a-InGaZnO₄ at a low density of 5.24 g/cm³, O atom (bonded to 2 In and 2 Zn; 3.64 Å from the defect) at interstitial H (charge +1; as a hydroxyl; nearest metals Zn at 2.5 Å, Zn at 2.5 Å, In at 2.8 Å, In at 2.8 Å and Ga at 2.9 Å) / r²SCAN (remark: not checked against measurements; a learned potential made the glass; includes a lasting rearrangement of the glass; without the cell's charged background, about 0.2 eV higher per unit of positive charge; with the core hole its sign may differ) / ΔEB(O 1s, initial state) with respect to the pristine-film O average 0.12 eV / initial-state contribution to the O 1s binding energy shift, referenced to the same atom with no defect present 0.01 eV
a-In–Ga–Zn–O with cation ratio In:Ga:Zn = 3:1:2, O atom (bonded to 1 Ga and 3 Zn; 3.46 Å from the defect) at an O vacancy (charge +2; the missing O was bonded to 1 In, 1 Ga and 2 Zn; nearest metals Zn at 2.6 Å, Zn at 2.9 Å, Ga at 3.1 Å, In at 3.1 Å and In at 3.4 Å) / r²SCAN (remark: not checked against measurements; a learned potential made the glass; includes a lasting rearrangement of the glass; without the cell's charged background, about 0.2 eV higher per unit of positive charge; with the core hole its sign may differ) / ΔEB(O 1s, initial state) with respect to the pristine-film O average 0.62 eV / initial-state contribution to the O 1s binding energy shift, referenced to the same atom with no defect present -0.09 eV